DFT results

According to rVV10, InGa$_5$Se$_6$ (indium gallium selenide) in Cm, No. 8 has a bulk modulus B$_0$ of 29 GPa.
According to DFT-PBEsol, Sn$_4$PbSi$_3$ (tin lead silicide) in R3m, No. 160 has a bulk modulus B$_0$ of 49 GPa.
At the DFT (r2SCAN) level, Cd3AsBr2Cl in Pm shows a bulk modulus B$_0$ of 16 GPa.
At the rVV10 level, Bi$_2$Ge$_3$SeTe$_5$ in R3m, No. 160 shows a bulk modulus B$_0$ of 32 GPa.
At the rVV10 level, AgIn$_2$SbTe$_2$ in I-4m2, No. 119 shows a bulk modulus B$_0$ of 38 GPa.
At the DFT-PBEsol level, RbAgCdTe$_2$ (rubidium silver cadmium telluride) in I-4m2, No. 119 shows a bulk modulus B$_0$ of 24 GPa.
At the rVV10 level, ZrTi5Te4 in Cmmm shows a bulk modulus B$_0$ of 50 GPa.
According to DFT-PBEsol, Ag2CdSnS2Se2 in Fmm2 has a bulk modulus B$_0$ of 57 GPa.
According to DFT-PBEsol, BiOSbSr$_4$ in I4mm, No. 107 has a bulk modulus B$_0$ of 40 GPa.
According to SG4, PbAl2S4 in I422 has a bulk modulus B$_0$ of 44 GPa.
At the MACE-MPA-0 (machine-learned potential) level, Ga4SnO8 in C2/m shows a bulk modulus B$_0$ of 137 GPa.
At the DFT-PBEsol level, C$_3$PbSi$_3$Sn in Pm, No. 6 shows a bulk modulus B$_0$ of 76 GPa.
According to hybrid DFT (HSE06), Ca$_3$MgRh$_4$N$_4$ (calcium magnesium rhodium nitride) in I4/mmm, No. 139 has a bulk modulus B$_0$ of 116 GPa.
According to PET-OMAD-S (machine-learned potential), SrLaAg$_2$P$_2$ (strontium lanthanum silver phosphide) in P-3m1, No. 164 has a bulk modulus B$_0$ of 68 GPa.
At the DFT-PBEsol level, ZrPtAg$_2$ intermetallic in Cmcm, No. 63 shows a bulk modulus B$_0$ of 138 GPa.
According to EAM (force field), Ti$_2$MoNi intermetallic in P4/mmm, No. 123 has a bulk modulus B$_0$ of 139 GPa.
At the hybrid DFT (HSE06) level, MgCuIn intermetallic in F-43m, No. 216 shows a bulk modulus B$_0$ of 58 GPa.
According to PET-OMat-S (machine-learned potential), LiPd$_2$Cu$_9$ intermetallic in P-3m1, No. 164 has a bulk modulus B$_0$ of 128 GPa.
At the PET-OMat-S (machine-learned potential) level, Zn3WN4 in I-42m shows a bulk modulus B$_0$ of 138 GPa.
According to PET-OMat-S (machine-learned potential), Na4GaBr5 in I4/m has a bulk modulus B$_0$ of 19 GPa.
According to MACE-MPA-0 (machine-learned potential), Rb3ClI2 in P-3m1 has a bulk modulus B$_0$ of 11 GPa.
According to DFT-PBEsol, Al$_7$AsP$_3$Sb$_3$ in R3m, No. 160 has a bulk modulus B$_0$ of 67 GPa.
According to PET-MAD-S 1.6 (machine-learned potential), Na2In3Cl5 in C2/m has a bulk modulus B$_0$ of 17 GPa.
According to MACE-MPA-0+D3(BJ) (machine-learned potential), BiOPSr$_4$ in I4mm, No. 107 has a bulk modulus B$_0$ of 44 GPa.